Simulation summary

[PET-MAD-S 1.6 (machine-learned potential)] tetragonal Al₄Cu₄Mo₃V [I4mm]: highest zone-centre vibration of the computed cell = 318.0 cm⁻¹, energy of mixing from VCuAl and MoCuAl in the P4/nmm structure = -3.428 meV/atom
[DFT (r2SCAN)] monoclinic Cu₃In₂YO₆ [C2/m]: highest zone-centre vibration of the computed cell = 671.0 cm⁻¹, energy of mixing from YCuO2 and InCuO2 in the R-3m structure = 21.36 meV/atom
[DFT (LDA)] orthorhombic InHg₂AgSe₂S₂ [Fmm2]: highest zone-centre vibration of the computed cell = 297.4 cm⁻¹, energy of mixing from AgHg2InS4 and AgHg2InSe4 in the I-42m structure = 3.531 meV/atom
[DFT (PBEsol)] stannite CdCu₂SiTe₄: highest zone-centre vibration of the computed cell = 348.9 cm⁻¹
[DFT (r2SCAN)] monoclinic Ga₂InP₃ [Cc]: highest zone-centre vibration of the computed cell = 379.8 cm⁻¹
[MACE-MPA-0 (machine-learned potential)] orthorhombic Ag₂Cu [Fmmm] (remark: doubtful: the cells may differ in a second way, such as a distortion that only some of them made, so their differences needn't come from the stated change): highest zone-centre vibration of the computed cell = 169.1 cm⁻¹
[DFT (r2SCAN)] Cs3BS2O [Pm]: highest zone-centre vibration of the computed cell = 1327 cm⁻¹
[SevenNet-l3i5 (machine-learned potential)] MnNi2SnN [P4/mmm]: highest zone-centre vibration of the computed cell = 353.7 cm⁻¹
[hybrid DFT (HSE06)] RbK2ScCl6 [R-3]: highest zone-centre vibration of the computed cell = 278.7 cm⁻¹, energy of mixing from K3ScCl6 and Rb3ScCl6 in the R-3 structure = 5.533 meV/atom
[Stillinger-Weber (force field)] CdZn2S2Se [Imm2]: highest zone-centre vibration of the computed cell = 449.3 cm⁻¹
[DFT (PBEsol)] tetragonal AlGa₂InP₄ [I-4]: highest zone-centre vibration of the computed cell = 418.9 cm⁻¹, energy of mixing from In3AlP4 and Ga3AlP4 in the I-42m structure = 7.375 meV/atom
[DFT (PBEsol)] triclinic SnSi₅C₆ [P1]: highest zone-centre vibration of the computed cell = 958.1 cm⁻¹, energy of mixing from SiC and SnC in the Imm2 structure = 59.71 meV/atom
[DFT (r2SCAN)] cubic BiPb₄Au₄Sb₃ [P-43m]: highest zone-centre vibration of the computed cell = 108.5 cm⁻¹, energy of mixing from AuPbSb and AuPbBi in the F-43m structure = 0.172 meV/atom
[r2SCAN+D3(BJ)] tetragonal HfAg₂LiNaS₄ [P-42m]: highest zone-centre vibration of the computed cell = 461.0 cm⁻¹, energy of mixing from NaAg3HfS4 and NaLi3HfS4 in the P-43m structure = -6.985 meV/atom
[hybrid DFT (HSE06)] monoclinic Cu₄Li₃NaS₄ [C2/m]: highest zone-centre vibration of the computed cell = 344.8 cm⁻¹, energy of mixing from NaCuS and LiCuS in the P63/mmc structure = 5.659 meV/atom
[PET-MAD-S 1.6 (machine-learned potential)] cubic N₂H₈AtCl [F-43m]: highest zone-centre vibration of the computed cell = 3273 cm⁻¹, energy of mixing from NH4At and NH4Cl in the P-43m structure = 26.93 meV/atom
[hybrid DFT (HSE06)] monoclinic ZnMg₃Se₃Te [Cm]: highest zone-centre vibration of the computed cell = 311.1 cm⁻¹, energy of mixing from Zn4Se3Te and Mg4Se3Te in the Cm structure = 7.475 meV/atom
[DFT (r2SCAN)] trigonal Mg₂CaSb₂ [P-3m1]: highest zone-centre vibration of the computed cell = 250.5 cm⁻¹
[DFT (PBEsol)] triclinic vanadium pentoxide (V₂O₅) [P-1], at 6 GPa: highest zone-centre vibration of the computed cell = 968.9 cm⁻¹
[rVV10] triclinic GaAlNP [P1]: highest zone-centre vibration of the computed cell = 641.7 cm⁻¹, energy of mixing from Al2NP and Ga2NP in the R3m structure = -17.88 meV/atom
[DFT (LDA)] calcium oxide (CaO): highest zone-centre vibration of the computed cell = 394.4 cm⁻¹
[PET-OMat-S (machine-learned potential)] B1 aluminum antimonide: highest zone-centre vibration of the computed cell = 177.5 cm⁻¹
[DFT (PBEsol)] rhombohedral cesium iodate (CsIO₃) [R3m]: highest zone-centre vibration of the computed cell = 762.7 cm⁻¹
[DFT (PBEsol)] tetragonal CdMnTe₂ [P-4m2]: highest zone-centre vibration of the computed cell = 191.1 cm⁻¹, largest spin moment on one atom = 4.359 μB, energy of mixing from CdTe and MnTe in the F-43m structure = -20.80 meV/atom